Simulation summary

| formula | method | remark | electron Schottky barrier [eV] | hole Schottky barrier [eV] |
|---|---|---|---|---|
| La on SiGe(110) | r2SCAN with HSE06 band edges | - | 0.75 | 0.28 |
| MgRh on top of SiGe(100) | r2SCAN with HSE06 band edges | this method failed its lab check | 0.57 | 0.46 |
| hexagonal Sc5Ge3(0001)/cubic GaAs(111)B | r2SCAN+rVV10 with HSE06 band edges | this method failed a lab check: a barrier's change between two metals on one substrate | 0.53 | 0.78 |
| MoSi2 on top of Si(110), with interfacial As | r2SCAN with HSE06 band edges | this method failed its lab check | 0.32 | 0.80 |